We ran GGA-PBE on ordered CdSe₀.₅S₀.₅ in Pmn2₁ ((001) biaxial strain, ε = +1%) and found that its largest Se–ligand distance in the first coordination shell is 2.688 angstrom and its strain component in the direction normal to (001) is -1.414 %.
We ran GGA-PBE on ordered PbSnSTe₀.₅Se₀.₅ in Pmm2 ((001) biaxial strain, ε = +3%) and found that its largest Se–ligand distance in the first coordination shell is 3.184 angstrom and its strain component in the direction normal to (001) is -2.472 %.
When ordered W₀.₂₅Mo₀.₇₅S₁.₅Se₀.₅ in Pm (ε_[010] = +0.5%, uniaxial) is calculated with r²SCAN+D3(BJ), the largest Se–ligand distance in the first coordination shell is 2.528 angstrom and the average strain perpendicular to the loading direction is -0.097 %.
We ran GGA-PBEsol on ordered PbS₀.₅Se₀.₂₅Te₀.₂₅ in Cmmm (ε_[010] = +2%, uniaxial) and found that its largest Se–ligand distance in the first coordination shell is 3.057 angstrom and its average strain perpendicular to the loading direction is -0.137 %.
We ran GGA-PBE on CuSeS in Pca2₁ ((001) biaxial strain, ε = +3%) and found that its largest Se–ligand distance in the first coordination shell is 2.217 angstrom and its strain component in the direction normal to (001) is -3.012 %.
We ran PBE+D3(BJ) on ordered Sn₀.₅Ge₀.₅SSe in Pm (ε_[001] = +1.6%, uniaxial) and found that its largest Se–ligand distance in the first coordination shell is 2.695 angstrom and its average strain perpendicular to the loading direction is -0.499 %.
When Cu₆SeS₅ in Cm ((010) biaxial strain, ε = -0.8%) is calculated with r²SCAN, the largest Se–ligand distance in the first coordination shell is 2.363 angstrom and the strain component in the direction normal to (010) is 0.733 %.
When ordered NbW₀.₅Mo₀.₅Se₄ in Pmm2 is calculated with r²SCAN+D3(BJ), the largest Se–ligand distance in the first coordination shell is 2.604 angstrom.
We ran GGA-PBEsol on Li₂H₆SeSO₁₀ in P1 ((010) biaxial strain, ε = +1.6%) and found that its largest Se–ligand distance in the first coordination shell is 1.734 angstrom and its strain component in the direction normal to (010) is -0.701 %.
We ran PBE+D3(BJ) on ordered InSe₀.₅S₀.₅ in Pm (ε_[100] = -2%, uniaxial) and found that its largest Se–ligand distance in the first coordination shell is 2.646 angstrom and its average strain perpendicular to the loading direction is 0.572 %.
We ran PBE+D3(BJ) on ordered BiSbSe₁.₅Te₁.₅ in Cm (ε_[010] = -3%, uniaxial) and found that its largest Se–ligand distance in the first coordination shell is 2.897 angstrom and its average strain perpendicular to the loading direction is 0.993 %.
When GeSc₂Se₂Te₂ in Imm2 (ε_[001] = -3.6%, uniaxial) is calculated with GGA-PBE, the largest Se–ligand distance in the first coordination shell is 2.907 angstrom and the average strain perpendicular to the loading direction is 0.403 %.
We ran PBE+D3(BJ) on Bi3SbSeTe5 in Cm (+2% biaxial strain in the (100) plane) and found that its largest Se–ligand distance in the first coordination shell is 2.927 angstrom and its strain component in the direction normal to (100) is -2.221 %.
When GeSb₂Se₂Te₂ in Imm2 (2 GPa) is calculated with r²SCAN, the largest Se–ligand distance in the first coordination shell is 3.013 angstrom and the volumetric change is -5.016 %.